* Mg2PtPb (space group P6_3/mmc, hexagonal): TPSS density of states within about 0.2 eV of the Fermi level 0.198 states/eV per atom